Simulation summary

## LiCa₂Ga [Pmma]
DFT-r2SCAN results
volume: 29.2 A^3/atom

## Cs2ScInBr6 [Fm-3m]
r2SCAN+rVV10 results
volume: 37.2 A^3/atom